First-principles data

| Formula | Symmetry | Case | Theory | Remark | Result |
|---|---|---|---|---|---|
| gas-phase dissociative electron attachment e⁻ + AlMe3(SMe2) → AlMe2(SMe2)⁻ + CH3 | - | - | B2GP-PLYP-D3(BJ)//ωB97X-D3(BJ) | not checked against measurements; a ground state's spin is unsure | minimum energy thermochemically required for the reaction at 0 K 3.22 eV |
| gaseous Zr(OH)2 | - | name: dihydroxozirconium | r2SCAN-D4//ωB97X-D3(BJ) | not checked against measurements; a ground state's spin is unsure | IP_ad 6.11 eV; E(neutral) − E(anion) with both at the neutral equilibrium geometry 0.36 eV; adiabatic electron affinity Eea 0.41 eV |
| loss of Cl⁻ from ZnCl(NiPr2) on gas-phase electron attachment to leave neutral Zn(NiPr2) | - | - | r2SCAN-D4//ωB97X-D3(BJ) | not checked against measurements | minimum energy thermochemically required for the reaction at 0 K 1.07 eV |
| single Ti adatom on the Ru(0001) surface | - | - | PBEsol | the same calculation in r2SCAN+rVV10 missed its lab check on metal adatoms | ΔE_ads from the free atom (negative = exothermic) -6.739 eV |
| Pt_4 on clean β-Si3N4(0001) | - | lowest form found, unreacted with the surface | rev-vdW-DF2 | the same calculation in r2SCAN+rVV10 missed its lab check; the program warned about an electronic state; the surface is metastable, as it has a lower form | Eb/n relative to isolated gas-phase atoms (positive = bound) 5.58 eV |
| ZnO | P63mc | wurtzite structure, in shear on (10-10) along [0001], other stresses relaxed | r2SCAN | - | separation of the zinc–oxygen neighbours most extended by the load when sheared to 0% strain 1.982 angstrom; separation of the zinc–oxygen neighbours most extended by the load when sheared to 1.4% strain 1.982 angstrom; separation of the zinc–oxygen neighbours most extended by the load when sheared to 3.5% strain 1.982 angstrom; separation of the zinc–oxygen neighbours most extended by the load when sheared to 7% strain 1.983 angstrom; separation of the zinc–oxygen neighbours most extended by the load when sheared to 10.5% strain 1.985 angstrom; separation of the zinc–oxygen neighbours most extended by the load when sheared to 14% strain 1.988 angstrom |
| amorphous Ta2O5 with 4.7 OH per nm² | - | reaction O-[C4H12NSi]* + Hf(NMe2)4 → O-Hf(NMe2)3* + [C4H12NSi]NMe2 (Hf(NMe2)4 = tetrakis(dimethylamido)hafnium) at a full inhibitor layer of bis(dimethylamino)dimethylsilane (bound by SiMe2(NMe2)2 + H* → SiC4H12N* + C2H7N; 3.1 per nm²), less one molecule per cell,, 1.27 nm² cell, gas at 10 Pa | transition-state theory on r2SCAN+rVV10 | not checked against measurements; from a constrained structure, not a true saddle; one patch of a glass that a learned potential made; other bonds change too; the slab has a lower form; the true top may be higher; with estimated vibrations | log10 of the site-normalised net rate (s⁻¹) at 150 °C, parallel reactions not considered -14.6; log10 of the site-normalised net rate (s⁻¹) at 250 °C, parallel reactions not considered -13.1; log10 of the site-normalised net rate (s⁻¹) at 350 °C, parallel reactions not considered -12.1 |
| the gas-phase ion-pair formation e⁻ + Fe(PF3) → Fe⁺ + PF3⁻ + e⁻ | - | - | PBE0-D3(BJ)//ωB97X-D3(BJ) | not checked against measurements; a ground state's spin is unsure | minimum energy thermochemically required for the reaction at 0 K 8.14 eV |
| B-doped zinc-blende AlN (16.7% of cations replaced) | - | stress-free, one quasi-random Al40B8N48 cell | r2SCAN+rVV10 | not checked against measurements | energy above the wurtzite phase 67.5 meV per formula unit |
| perovskite (SrTiO3)_8 containing 4 substitutional Ba at Sr positions | - | one quasi-random cell, (001) film clamped to the lattice of LaNiO3, space group P42mc, pseudocubic axes a ≤ b | PBEsol on r2SCAN+rVV10 geometries | not checked against measurements; functionals give different forms of the perovskite cell; for one orientation of the dopants | average Born effective charge of Ti along the a axis 6.82 e; site-averaged b-axis Born effective charge of titanium 6.82 e; average dynamical effective charge of titanium in the c direction 4.57 e; average Born effective charge of O along the a axis -3.15 e; site-averaged b-axis Born effective charge of oxygen -3.15 e; average dynamical effective charge of oxygen in the c direction -2.47 e |
| interstitial H in a stack of orthorhombic Hf0.5Zr0.5O2 between TiN(111) electrodes | - | 1.8 Å from the electrode's outer plane at interface 1, 6.3×10¹³ per cm² | PBEsol | one site in one model | change in the electrode's Bader electron count caused by the defect 0.14; Bader effective charge of the H atom (negative = electrons gained) -0.63 e |
| AlMe2Cl adsorbed on hydroxylated α-Al2O3(1-102), with 4.1 terminal OH and 4.1 bridging OH per nm² | - | coverage 0.82 per nm², intact | HSE06-D3//r2SCAN+rVV10 | not checked against measurements | adsorption energy relative to half a free dimethylaluminium chloride molecule, [AlMe2Cl]2 -1.82 eV |